First-principles data

Cd1 Hg2 Mg1 Te4 (Pmm2) (under uniaxial strain of -0.75% in the [001] direction) was studied in PBE, where its cell volume per atom equals 36.0 A^3/atom.
ordered Mg0.8Zn0.2O (I4/m) was studied in PBE+D3(BJ), where its conduction-band effective mass equals 0.32 m_e.
Within GFN1-xTB (tight binding), N8 Si5 Ti1 (F-43m) (remark: doubtful) is found to have a hole effective mass m_h* harmonically averaged over directions of 6.364 m_e.
Ba1 Pb1 S2 (R-3m) (under uniaxial strain of -3% in the [11-20] direction) was studied in GW (G0W0@PBE), where its theoretical band-gap energy equals 2.50 eV.
Ag1 Al2 Cl8 Cu1 (P-4) was studied in SevenNet-l3i5 (machine-learned potential), where its lowest ω_opt(Γ) (< 0 if imaginary) equals 30.30 cm⁻¹.
Cl1 O4 Tl1 (F-43m) ((001) biaxial strain, ε = +3%) was studied in PBE, where its theoretical direct band gap equals 4.512 eV.
Within PBE+D2, CdCl2-type magnesium chloride (remark: without LO-TO splitting) is found to have a top zone-centre optical mode of 341 cm⁻¹.
As1 Br4 Cu1 (C2/m) (at 1.5 GPa) was studied in HSE06+D3(BJ), where its theoretical band-gap energy equals 1.47 eV.
Within r2SCAN, CsSnBr3 (Pm-3m) (on the lattice of CsSnI3) is found to have a theoretical band-gap energy of 1.56 eV.
Within LDA, Bi1 Hf1 Li1 O6 Ti1 (F-43m) (at 9 GPa) is found to have a cell volume per atom of 11.5 A^3/atom.
A 2D sheet of Bi1 S3 Sb1 was studied in SCAN (remark: doubtful), where its electron affinity equals 5.21 eV.
Se2 Sn1 Te1 Zn2 (P3m1) (at 1.5 GPa) was studied in MACE-MPA-0 (machine-learned potential), where its cell volume per atom equals 26.3 A^3/atom.
Within PBEsol, Mg3Zn2O5 (I4/mmm) is found to have a conduction-band effective mass of 0.27 m_e.
Within vdW-DF2, N2 Sc1 Y1 (P4/mmm) (under uniaxial strain of -1% in the [110] direction) is found to have a cell volume per atom of 13.9 A^3/atom.
Within HSE06, Hf2 O8 Ti1 Zr1 (P-42m) ((001) biaxial strain, ε = -0.75%) is found to have a theoretical direct band gap of 5.209 eV.
Cd3HgSe4 (R-3m) was studied in r2SCAN, where its ρ_calc equals 7.641 g/cm³, its average nearest-neighbor distance equals 2.844 Å, its unit-cell edge length a equals 4.031 Å, its c equals 39.56 Å and its average nearest-neighbor distance at the 6-coordinate Cd site equals 2.843 Å.